Q: What does PBEsol on HSE06 geometries give for the complex formed by a hafnium-for-aluminum substitution and a zirconium-for-aluminum substitution in alpha-alumina [R-3c, #167] (charge +1, spin 1/2, about C3 symmetry, nucleus: O with 3 Al at 1.85 to 2.01 Å and 1 Hf at 2.00 Å, 4.04 Å from the atom with the most spin, mean of 3 alike) (remark: the sign means little, as η is near 1)?
A: The eQV_zz/h at the ¹⁷O nucleus is 2.26 MHz.